Task: estimate the r²SCAN+rVV10 result for the (310) surface of Hf2Sb3Te [Pnnm].
Answer: work function Φ 4.35 eV

Q: What does r²SCAN+rVV10 give for the (111) surface of MgIn2Ge2 [P4/mbm]?
A: The work function Φ is 3.93 eV.